Calculations on Au₂GeO₂ (space group C2/c, no. 15) with PBEsol yield a mean distance between the gold site and the 2 closest atoms of 2.077 angstrom.